Calculated properties

* cyclo[CH2CH2CH2CH2CH2] adsorbed on Al/Ru-terminated RuAl(110): optB88-vdW//rev-vdW-DF2 (remark: the same calculation in rev-vdW-DF2 missed its lab check on binding energies) harmonic free energy of adsorption at 10 Pa (200 °C) 0.40 eV, harmonic free energy of adsorption at 10 Pa (300 °C) 0.65 eV, harmonic free energy of adsorption at 10 Pa (400 °C) 0.90 eV